Crystal; Symmetry; Case; Method; Remark; Result; experimental value
A15 PtCr3; -; Sn-on-Pt substitution, 1 of 8 replaced; hybrid DFT (HSE06); doubtful: the cells may differ in a second way, such as a distortion that only some of them made, so their differences needn't come from the stated change; substitutional energy 0.16 eV; -
ZrV2O7; Pa-3; Pd substituting for Zr, 1 in 4; hybrid DFT (HSE06); -; "calculated max. energy gap near E_F 2.942 eV; calculated gap between the highest occupied and lowest unoccupied levels 2.942 eV"; undoped ZrV2O7 (Pa-3): optical gap = 2.05 eV (ceramic, 298 K, UV-vis absorption)
Sn4CuLa2; Pm; -; DFT (PBEsol); -; "length of lattice vector a 4.482 Å; b 4.443 Å; density 7.522 g/cm³; mean nearest-neighbour distance 2.825 Å; mean interatomic distance between copper and its 5 nearest neighbouring atoms 2.607 Å"; -
PtY2Si3; P6/mmm; As-on-Si substitution, 1 of 12 replaced; DFT (r2SCAN); -; N(E) within ~0.4 eV of E_F 0.299 states/eV per atom; -
YScTe3; P21/m; (010) surface, 6.3 Å film; hybrid DFT (HSE06); -; "mean nearest-neighbour distance 2.818 Å; film thickness measured between the outermost atomic centers 5.103 Å; minimum nearest-neighbour distance 2.744 Å"; -
Ta4CN; C2/m; neutral N-on-C antisite defect, supercell size: 36 atoms; r²SCAN+SOC; -; N(E) within ~0.4 eV of E_F 0.381 states/eV per atom; -
(10-10) SnNi2Zr surface; P6_3/mmc; 3.7 Å thick film; HSEsol; -; calculated energy band gap 0.00 eV; bulk SnNi2Zr (Heusler, Fm-3m): band gap = 0 eV (a metal, no gap)
(100) ZnHgSeTe surface; Pmn2_1; 4.3 Å thick film; DFT (LDA); -; electron affinity χ 3.63 eV; -
(110) Ag2CaTeSe4 surface; Imma; 11.3 Å thick film; hybrid DFT (HSE06); -; calculated minimum direct energy gap 0.400 eV; -
Cu3PdLa2As4; P-4m2; Ba-on-La substitution, 1 of 8 replaced; DFT (r2SCAN); -; N(E) within ~0.4 eV of E_F 0.329 states/eV per atom; -
ScSeCl; -; neutral Cl-on-Se antisite defect in a sheet, supercell size: 36 atoms; DFT (r2SCAN); -; "distance between the outermost atomic planes 5.430 Å; mean outward NN displacement Δr around the defect 0.074 Å; displacement d_max of the most displaced host atom 0.102 Å"; -
Sc2SiGeO7; P21; -; DFT (r2SCAN); -; "hole conductivity effective mass (directional harmonic mean) 1.855 mₑ; E_mix (ref. Sc2Si2O7 and Sc2Ge2O7, both P21/c) 5.937 meV per atom"; -
SnSc4S3; Cmmm; -; HISS; -; calculated energy band gap 0.00 eV; -
Ir6Ta7; R-3m; -; DFT (r2SCAN); -; "length of lattice vector a 5.254 Å; c-axis length 26.76 Å; density 18.85 g/cm³; mean nearest-neighbour distance 2.662 Å; minimum nearest-neighbour distance 2.588 Å"; -
Cu2B2SSe3; C2; Ag substituting for Cu, 1 in 8; r²SCAN+D4; -; substitutional energy 0.70 eV; -
(010) RhTaGe surface; Pnma; 7.7 Å thick film; hybrid DFT (HSE06); -; calculated energy band gap 0.00 eV; -
AgIBr2; C2/m; Hg-on-Ag substitution, 1 of 8 replaced; DFT (r2SCAN); doubtful; substitutional energy 0.42 eV; -
InPd7; Fm-3m; Ga-on-In substitution, 1 of 4 replaced; hybrid DFT (HSE06); -; substitutional energy 0.00 eV; -
CdRb2Cl2Br2; I4/mmm; -; DFT (PBEsol); -; "G_VRH 7.74 GPa; Young's modulus (Voigt–Reuss–Hill average) 20.53 GPa; C11 39.87 GPa; C12 9.32 GPa; C13 11.20 GPa"; -
(100) TiSi2-type Al2Ru surface; -; 5.9 Å thick film; DFT (PBEsol); -; surface energy 2.57 J m-2; -
(110) Ca8Sr4Ba surface; C2/m; 10.3 Å thick film; hybrid DFT (HSE06); -; calculated energy band gap 0.00 eV; -
tetragonal SiS2; I-42d; -; hybrid DFT (HSE06); -; "calculated max. energy gap near E_F 4.277 eV; calculated gap between the highest occupied and lowest unoccupied levels 4.277 eV"; -
SnHg4Sr6Ge3; C2; -; DFT (LDA); doubtful: it includes the strain energy of another functional's geometry; ΔE_f -0.63 eV atom⁻¹; -
WTiB2; Pmc2_1; -; PET-OMAD-S (machine-learned potential); -; lowest optical-branch frequency at the BZ center (negative for an imaginary mode) 156.0 cm-1; -